TlPO3 (P-421c): calculated and measured properties

Lattice constant c
- calculated, DFT-PBEsol: 11.07 Å
- experiment: 11.087 Å

Lattice constant a
- calculated, DFT-PBEsol: 7.58 Å
- experiment: 7.635 Å